| Formula | Space group | Method | Remark | Result |
|---|---|---|---|---|
| AgMg2GaSe4 | I-42m | PET-OMat-S (machine-learned potential) | - | shear modulus (Hill average) 15.55 GPa; Young's modulus (Hill average) 41.98 GPa; elastic constant C11 60.18 GPa; elastic constant C12 39.93 GPa; elastic constant C13 40.56 GPa; elastic constant C33 56.41 GPa |
| V5Pd | Cmmm | MEAM (force field) | doubtful: it relaxed to a cell whose proportions differ from the given one's by over 8% | shear modulus (Hill average) 51.98 GPa; Young's modulus (Hill average) 141.9 GPa; Poisson's ratio (Hill average) 0.365; longitudinal speed of sound in a polycrystal 5.882 km/s; transverse speed of sound in a polycrystal 2.709 km/s; elastic Debye temperature 376.1 K |
| Zn4SeS3F4 | P1 | PBEsol | - | shear modulus (Hill average) 9.87 GPa; Young's modulus (Hill average) 24.46 GPa; highest zone-centre vibration of the computed cell 504.9 cm⁻¹; energy of mixing from ZnSeF and ZnSF in the C2 structure 2.448 meV/atom; Poisson's ratio (Hill average) 0.239; longitudinal speed of sound in a polycrystal 2.861 km/s |
| La2In2Se5S | Cm | rVV10 | - | shear modulus (Hill average) 12.41 GPa; Young's modulus (Hill average) 33.54 GPa; Poisson's ratio (Hill average) 0.352; hole mass (harmonic mean over directions) 0.629 m_e |
| antiperovskite Sr3SnO | Pm-3m | PBEsol | - | shear modulus (Hill average) 38.86 GPa; Young's modulus (Hill average) 92.09 GPa; elastic constant C11 96.45 GPa; elastic constant C12 24.82 GPa; elastic constant C44 41.04 GPa; highest zone-centre vibration of the computed cell 250.5 cm⁻¹ |
| Lu2SiSe | R-3m | PET-OMAD-S (machine-learned potential) | - | shear modulus (Hill average) 18.12 GPa; Young's modulus (Hill average) 49.22 GPa; elastic constant C11 76.12 GPa; elastic constant C12 36.97 GPa; elastic constant C13 60.54 GPa; elastic constant C33 76.92 GPa |
| SrNiCuGa | R3m | MACE-MPA-0 (machine-learned potential) | - | shear modulus (Hill average) 25.16 GPa; Young's modulus (Hill average) 64.64 GPa; elastic constant C11 126.7 GPa; elastic constant C12 52.87 GPa; elastic constant C13 11.71 GPa; elastic constant C33 74.63 GPa |
| BeAg2SnTe2Se2 | C2 | MACE-MPA-0 (machine-learned potential) | - | shear modulus (Hill average) 14.23 GPa; Young's modulus (Hill average) 38.42 GPa; highest zone-centre vibration of the computed cell 440.3 cm⁻¹; energy of mixing from BeAg2SnSe4 and BeAg2SnTe4 in the I-4 structure 14.59 meV/atom; Poisson's ratio (Hill average) 0.350; longitudinal speed of sound in a polycrystal 3.304 km/s |
| MnCuAl | P4/nmm | MACE-MPA-0 (machine-learned potential) | - | shear modulus (Hill average) 69.50 GPa; Young's modulus (Hill average) 181.1 GPa; elastic constant C11 211.1 GPa; elastic constant C12 95.86 GPa; elastic constant C13 145.1 GPa; elastic constant C33 195.9 GPa |
| Tl3ClBr2 | P-3m1 | PBEsol+SOC | - | shear modulus (Hill average) 7.36 GPa; Young's modulus (Hill average) 19.87 GPa; elastic constant C11 32.23 GPa; elastic constant C12 14.40 GPa; elastic constant C13 20.04 GPa |
| WTa3C4 | Amm2 | PET-OMAD-S (machine-learned potential) | - | shear modulus (Hill average) 64.36 GPa; Young's modulus (Hill average) 177.7 GPa; Poisson's ratio (Hill average) 0.381; longitudinal speed of sound in a polycrystal 5.288 km/s; transverse speed of sound in a polycrystal 2.321 km/s; elastic Debye temperature 328.0 K |
| Cu2CdSiSeSTe2 | P1 | MACE-MPA-0 (machine-learned potential) | - | shear modulus (Hill average) 19.50 GPa; Young's modulus (Hill average) 51.82 GPa; highest zone-centre vibration of the computed cell 392.4 cm⁻¹; energy of mixing from Cu2CdSiS2Te2 and Cu2CdSiSe2Te2 in the C2 structure -1.571 meV/atom; Poisson's ratio (Hill average) 0.329; longitudinal speed of sound in a polycrystal 3.816 km/s |
| Na3In3Se4S2 | C2/m | PBEsol | - | shear modulus (Hill average) 22.98 GPa; Young's modulus (Hill average) 58.70 GPa; highest zone-centre vibration of the computed cell 246.7 cm⁻¹; energy of mixing from NaInSe2 and NaInS2 in the P-3m1 structure 5.334 meV/atom; Poisson's ratio (Hill average) 0.277; longitudinal speed of sound in a polycrystal 3.941 km/s |
| SrCuAgSnSSe3 | P1 | PBEsol | - | shear modulus (Hill average) 14.66 GPa; Young's modulus (Hill average) 39.07 GPa; Poisson's ratio (Hill average) 0.332; longitudinal speed of sound in a polycrystal 3.248 km/s; transverse speed of sound in a polycrystal 1.627 km/s |
| Cs2SI4 | I4/mmm | PBEsol | - | shear modulus (Hill average) 4.53 GPa; Young's modulus (Hill average) 11.37 GPa; elastic constant C11 11.56 GPa; elastic constant C12 4.36 GPa; elastic constant C13 6.19 GPa |
| Co2GaAl | P4/mmm | PET-OMAD-S (machine-learned potential) | - | shear modulus (Hill average) 88.43 GPa; Young's modulus (Hill average) 228.2 GPa; elastic constant C11 244.7 GPa; elastic constant C12 154.1 GPa; elastic constant C13 145.3 GPa; elastic constant C33 253.9 GPa |
| LaGd2In | P4/mmm | MACE-MPA-0 (machine-learned potential) | not the ground state | shear modulus (Hill average) 25.31 GPa; Young's modulus (Hill average) 64.16 GPa; elastic constant C11 71.34 GPa; elastic constant C12 23.28 GPa; elastic constant C13 39.43 GPa; elastic constant C33 69.83 GPa |
| InGaAlN3 | P6_3mc | PET-OMat-S (machine-learned potential) | - | shear modulus (Hill average) 86.21 GPa; Young's modulus (Hill average) 217.7 GPa; elastic constant C11 270.0 GPa; elastic constant C12 95.30 GPa; elastic constant C13 81.11 GPa; elastic constant C33 323.0 GPa |
| Be2SiGeP3Sb | P1 | MACE-MPA-0 (machine-learned potential) | - | shear modulus (Hill average) 42.48 GPa; Young's modulus (Hill average) 107.4 GPa; highest zone-centre vibration of the computed cell 525.1 cm⁻¹; energy of mixing from Be2Ge2P3Sb and Be2Si2P3Sb in the C2 structure -4.564 meV/atom; Poisson's ratio (Hill average) 0.265; longitudinal speed of sound in a polycrystal 6.034 km/s |
| Ta5Pt | C2/m | SevenNet-0 (machine-learned potential) | - | shear modulus (Hill average) 20.59 GPa; Young's modulus (Hill average) 59.81 GPa; Poisson's ratio (Hill average) 0.452; longitudinal speed of sound in a polycrystal 3.725 km/s; transverse speed of sound in a polycrystal 1.098 km/s; elastic Debye temperature 142.7 K |
| MgBe2As2 | P-3m1 | PBEsol | - | shear modulus (Hill average) 47.47 GPa; Young's modulus (Hill average) 119.0 GPa; elastic constant C11 171.9 GPa; elastic constant C12 43.61 GPa; elastic constant C13 34.40 GPa |
| ZrSnTe | P4/nmm | PET-OMAD-S (machine-learned potential) | - | shear modulus (Hill average) 50.63 GPa; Young's modulus (Hill average) 127.4 GPa; elastic constant C11 136.4 GPa; elastic constant C12 79.70 GPa; elastic constant C13 48.86 GPa; elastic constant C33 162.7 GPa |
| HfP2O6F2 | P-3m1 | SevenNet-l3i5+D3(BJ) (machine-learned potential) | - | shear modulus (Hill average) 28.47 GPa; Young's modulus (Hill average) 67.81 GPa; elastic constant C11 158.7 GPa; elastic constant C12 53.75 GPa; elastic constant C13 14.39 GPa; elastic constant C33 17.70 GPa |
| PoTe3Se8 | P2/m | vdW-DF2 | - | shear modulus (Hill average) 11.09 GPa; Young's modulus (Hill average) 28.85 GPa; highest zone-centre vibration of the computed cell 186.1 cm⁻¹; energy of mixing from TeSe2 and PoSe2 in the R-3m structure 1.362 meV/atom; Poisson's ratio (Hill average) 0.301 |